Simulation summary

With r2SCAN+rVV10 with HSE06 band edges, we obtain for Fm-3m SrF2(111) on Pnma SnSe(100) a valence band offset of SrF2 with respect to SnSe of -4.94 eV and a conduction band offset of SrF2 with respect to SnSe of 3.15 eV.

With r2SCAN+rVV10 with HSE06 band edges, we obtain for F-43m InP(110) on I-42d CdSnP2(110) a valence band offset of InP with respect to CdSnP2 of -0.0377 eV and a conduction band offset of InP with respect to CdSnP2 of 0.145 eV.

With r2SCAN, we obtain for amorphous SiO2/HfO2 with a mixed-oxide dipole layer (50% Cs, 50% Zr) (remark: a learned potential made the glass) a threshold-voltage change (ΔV_TH) of -1.26 V, a change in thickness on adding the layer of 3.27 Å and a formation energy E_f per cation (crystalline oxide reference) of -0.776 eV.

Calculations on orthorhombic Ru5Si3(010) on a rhombohedral InF3(01-12) substrate, lattice match 2 with r2SCAN+rVV10 (remark: this method failed a lab check: work of separation) yield a work of separation of 1.16 J/m^2.